Simulation summary

r2SCAN run on Ca3LaAlAs4 (Pcca) finished: net moment = 0.00 μB/atom
r2SCAN run on Nb5N4 (P1) finished: net moment = 0.00 μB/atom
r2SCAN+U+rVV10 run on CoRh2F12 (R-3) (remark: the magnetic order is undecided) finished: net moment = 0.00 μB/atom
r2SCAN run on Ag2InAlO4 (Pc) finished: net moment = 0.00 μB/atom
r2SCAN run on CaScO2 (R-3m) finished: net moment = 0.00 μB/atom
r2SCAN run on In6B (P1) finished: net moment = 0.00 μB/atom
r2SCAN run on TiMo2Be9 (R-3m) finished: net moment = 0.00 μB/atom
r2SCAN+rVV10 run on Cs2HgS2 (C2/m) finished: net moment = 0.00 μB/atom
r2SCAN run on Mg5Si (P21/m) finished: net moment = 0.00 μB/atom
r2SCAN run on PdGa2O5 (P-1) finished: net moment = 0.00 μB/atom
r2SCAN+U+rVV10 run on Co3O2(TeO3) (P-1) finished: net moment = 0.00 μB/atom
r2SCAN+rVV10 run on Cu2SnO5 (P1) finished: net moment = 0.00 μB/atom
r2SCAN+rVV10 run on Ca4AuSb3 (Cc) finished: net moment = 0.00 μB/atom
r2SCAN run on Ta2MoFe6 (P-6m2) finished: net moment = 1.59 μB/atom
r2SCAN run on GeIr2O6 (P2/c) (remark: the magnetic order is undecided) finished: net moment = 0.02 μB/atom
r2SCAN run on Li5N (R-3m) finished: net moment = 0.00 μB/atom
r2SCAN+rVV10 run on Tl2ZnSnTe4 (I-42m) finished: net moment = 0.00 μB/atom
r2SCAN run on V2CoC2 (I4/mmm) finished: net moment = 0.00 μB/atom
r2SCAN+rVV10 run on CuMgNiCoSe4 (P4/nmm) finished: net moment = 0.00 μB/atom
r2SCAN+rVV10 run on Pd3Hg5Te (P-4m2) finished: net moment = 0.00 μB/atom
r2SCAN+U+rVV10 run on TiO(SO3) (Pnma) finished: net moment = 0.00 μB/atom
r2SCAN run on Fe2RuGe7 (I4/mmm) finished: net moment = 0.00 μB/atom
r2SCAN run on Mo2FeNi3Si3 (Pnma) finished: net moment = 0.34 μB/atom
r2SCAN run on Ru3O8 (Cmmm) finished: net moment = 0.00 μB/atom
r2SCAN run on Al10Ge2O19 (Cmc21) finished: net moment = 0.00 μB/atom
r2SCAN run on Al2SiN3 (Pmn21) finished: net moment = 0.00 μB/atom
HSE06 run on Zn2SeS (Pna21) finished: net moment = 0.00 μB/atom
r2SCAN+U run on LaMnAlO4 (P21/c) finished: net moment = 0.00 μB/atom
r2SCAN run on Ti6CuGa (P4/mmm) finished: net moment = 0.73 μB/atom
r2SCAN+rVV10 run on Mg4Si2O7(OH)2·H2O (Imm2) finished: net moment = 0.00 μB/atom
r2SCAN+U run on YCuFeO4 (P2/m) finished: net moment = 0.00 μB/atom
r2SCAN run on ZrMnPd6 (P4/mmm) (remark: the magnetic order is undecided) finished: net moment = 0.00 μB/atom